First-principles data

Q: What does HSE06 give for carbon replacing oxygen in m-HfO2 (at the O site with 3 Hf neighbors (average distance 2.08 Å), spin moment 0 μB in the +2 charge state and 1 μB in the +1 charge state, with the +2 charge state in a metastable structure) (remark: one charge is never the lowest (negative U); the spin is unsure)?
A: The transition level above valence band (+2/+1) is 2.76 eV and the transition level below conduction band (+2/+1) is 2.96 eV.

Task: estimate the PBE0-D3(BJ) result for gaseous [In(NEtMe)]2.
Answer: In-N distance (centre to ligand) 2.355 Å, intrinsic atomic orbital charge on the central In 0.34 e, Bader charge on the central In 0.62 e and distance between the two central atoms 3.631 Å